Computed values

## GaMe3 adsorbed on bare θ-TaN(0001), ending in Ta, undissociated, 1.12 molecules/nm²
rev-vdW-DF2 results
remark: the surface is metastable, as it has a lower form; at best metastable, as a reacted form is lower in r2SCAN+rVV10
length of the shortest adsorbate-to-surface Ga-Ta bond: 2.76 Å